## La3CoSn (space group Pm-3m), Ir substituting for Co, 1 in 8
BLYP results
remark: doubtful: it includes the strain energy of another functional's geometry
substitution energy E_sub: -1.9 eV

## Li2SeI6 (space group R-3), freestanding sheet, 2L
HSE06+D3 results
mean NN distance: 2.822 angstrom
thickness between the outermost atoms: 10.07 angstrom
average spacing between adjacent layers: 6.784 angstrom

## Mg2ZnS2Se (space group Cmc21), (110) surface, 18.0 Å film
HSE06 hybrid DFT results
surface energy: 0.4 J m-2

## TaMn2S6 (space group C2/m)
rVV10 results
remark: doubtful: the k-mesh, or the interpolation on it, may be too coarse
net magnetization: 0.6 Bohr magnetons per atom

## Ti6RhCu (space group I4/mmm), (100) surface plane, 4.3-Å-thick slab
r2SCAN meta-GGA results
surface energy: 1.9 J m-2

## Li4Ca3Si2N6 (space group C2/m), N_i^{0}, periodic cell with 30 atoms
AM05 results
remark: doubtful
calculated maximum bandgap in the neighbourhood of the Fermi energy: 0.990 eV

## RaNa2SiS4 (space group I-42m)
HSE06 hybrid DFT results
strong-absorption onset (α = 10 μm⁻¹): 5.035 eV
589 nm reflectivity: 13.34 %
refractive index at a wavelength of 589 nm: 2.151
k at 589 nm: 0.000
refractive index at a wavelength of 193 nm: 2.620
k at 193 nm: 1.438

## y-YDS, Br_O (site 3 of 5), site fraction 1/28
HSE06 hybrid DFT results
volumetric strain based on volume per atom: 4.843 %